Calculated properties

| Formula | System | Functional | Remark | Isotropic hyperfine coupling constant of ¹⁷⁷Hf [MHz] | ¹⁷⁷Hf anisotropic hyperfine parameter b (A∥ = a + 2b) [MHz] |
|---|---|---|---|---|---|
| monoclinic HfO2 | interstitial copper atom (Cu(i)), charge +2, spin 1/2, about Ci symmetry, nucleus: Hf with 7 O at 2.04 to 2.23 Å and 1 Cu at 2.55 Å, 2.55 Å from the atom with the most spin, mean of 2 alike | PBEsol on HSE06 geometries | hardly checked against measurements for such a metal; the isotropic part lacks core polarization | -5.37 | -0.24 |